{"formula": "AgSO4·H2O", "sg": "P-1", "xc": "DFT (r2SCAN)", "mean Bader charge (Ag) [e]": 1.15, "mean Bader charge (H) [e]": 0.65, "mean Bader charge (S) [e]": 4.06, "mean Bader charge (O) [e]": -1.30}
{"formula": "Na2B2O4(OH)4·6H2O", "sg": "P-1", "xc": "r²SCAN+rVV10", "mean Bader charge (Na) [e]": 0.89, "mean Bader charge (H) [e]": 0.62, "mean Bader charge (B) [e]": 2.43, "mean Bader charge (O) [e]": -1.18}
{"formula": "Rb2CdAsH", "sg": "P21/m", "xc": "r²SCAN+rVV10", "mean Bader charge (Rb) [e]": 0.75, "mean Bader charge (Cd) [e]": 0.32, "mean Bader charge (As) [e]": -1.26, "mean Bader charge (H) [e]": -0.55}
{"formula": "Fe4Ni3Pt", "sg": "Pmma", "xc": "DFT (r2SCAN)", "mean Bader charge (Fe) [e]": 0.44, "mean Bader charge (Ni) [e]": -0.22, "mean Bader charge (Pt) [e]": -1.09}
{"formula": "MgCr2O2(PO4)2", "sg": "Fddd", "xc": "r²SCAN+U", "mean Bader charge (Mg) [e]": 1.81, "mean Bader charge (Cr) [e]": 2.10, "mean Bader charge (P) [e]": 3.89, "mean Bader charge (O) [e]": -1.38}
{"formula": "Ba6AuBi2I3", "sg": "C2/m", "xc": "r²SCAN+rVV10", "mean Bader charge (Ba) [e]": 1.31, "mean Bader charge (Au) [e]": -1.70, "mean Bader charge (Bi) [e]": -1.80, "mean Bader charge (I) [e]": -0.86}
{"formula": "V2O3F", "sg": "Amm2", "xc": "r²SCAN+U", "mean Bader charge (V) [e]": 2.12, "mean Bader charge (O) [e]": -1.15, "mean Bader charge (F) [e]": -0.77}
{"formula": "YMg2Pd5", "sg": "I4/mmm", "xc": "DFT (r2SCAN)", "mean Bader charge (Y) [e]": 1.75, "mean Bader charge (Mg) [e]": 1.58, "mean Bader charge (Pd) [e]": -0.98}
{"formula": "Pd6Ag5Al", "sg": "Cmmm", "xc": "DFT (r2SCAN)", "mean Bader charge (Pd) [e]": -0.38, "mean Bader charge (Ag) [e]": 0.09, "mean Bader charge (Al) [e]": 1.82}
{"formula": "CaRhPdSn2", "sg": "P4/nmm", "xc": "DFT (r2SCAN)", "mean Bader charge (Ca) [e]": 1.46, "mean Bader charge (Rh) [e]": -0.79, "mean Bader charge (Pd) [e]": -1.06, "mean Bader charge (Sn) [e]": 0.20}
{"formula": "BaMn(SeO4)2", "sg": "R-3", "xc": "r²SCAN+U", "mean Bader charge (Ba) [e]": 1.70, "mean Bader charge (Mn) [e]": 1.64, "mean Bader charge (Se) [e]": 2.94, "mean Bader charge (O) [e]": -1.15}
{"formula": "BaAg2Br4", "sg": "I-42d", "xc": "r²SCAN+rVV10", "mean Bader charge (Ag) [e]": 0.50, "mean Bader charge (Ba) [e]": 1.56, "mean Bader charge (Br) [e]": -0.64}